First-principles data

Crystal; Space group; Theory; ρ [g cm⁻³]; ⟨dNN⟩ [Å]; Unit-cell parameter a [Å]; Cell length c [Å]; Average distance from the Au site to its first coordination shell [Å]
CaSc2Au3; No. 123; r2SCAN; 9.661; 2.922; 3.438; 10.48; 3.148